According to DFT (PBE), the (11-20) surface of cobalt nickel silicide Co<sub>2</sub>NiSi<sub>6</sub> (P-3m1) (slab thickness = 7.6 Å) has a mean density of states in a window of roughly ±0.2 eV centred on E<sub>F</sub> of 0.555 states/eV per atom.